Simulation summary

r2SCAN meta-GGA run on D022 niobium trialuminide (space group I4/mmm) finished: D(E) averaged from about 0.4 eV below to about 0.4 eV above E_F = 0.160 states/eV per atom
r2SCAN meta-GGA run on hexagonal In1 Ni3 (space group P6₃/mmc), vanadium atom occupying a Ni lattice site, substituted fraction x = 1/18 finished: D(E) averaged from about 0.4 eV below to about 0.4 eV above E_F = 0.929 states/eV per atom, degree of spin polarisation around E_F = -4.63 %, net μ_spin per cell = 1.518 Bohr magnetons, maximum spin magnetic moment on a single atom = 0.436 Bohr magnetons
DFT-LDA run on orthorhombic Cu1 Ga1 Zr1 (space group Pnma), (010) surface plane, slab thickness = 4.1 Å (remark: doubtful: it includes the strain energy of another functional's geometry) finished: surface energy σ = 1.95 J/m²
HSE06 hybrid DFT run on Mo4 S8 Se2 Ti1, Re atom occupying a Mo lattice site (site 2 of 4) in a sheet, substituted fraction x = 1/8 finished: theoretical width of the largest electronic gap close to E_F = 0.864 eV, theoretical energy gap between occupied and unoccupied states = 0.000 eV
HSEsol run on tetragonal Mg4 Nb1 Pd5 (space group P4/mmm), (101) surface plane, slab thickness = 8.7 Å finished: theoretical band gap E_g = 0.00 eV
r2SCAN meta-GGA run on tetragonal Mo5 Ta2 Ti1 (space group I4/mmm) finished: unit-cell edge length a = 6.366 Å, lattice parameter c = 6.371 Å
HSE06 hybrid DFT run on orthorhombic As2 Ca2 Cd1 (space group Cmc2₁), (010) surface plane, slab thickness = 16.2 Å finished: surface energy σ = 0.78 J/m²
SOGGA run on orthorhombic N2 Sc1 Y1 (space group Pmm2), C atom occupying a N lattice site (site 6 of 8), substituted fraction x = 1/16 (remark: doubtful) finished: substitutional energy = 4.19 eV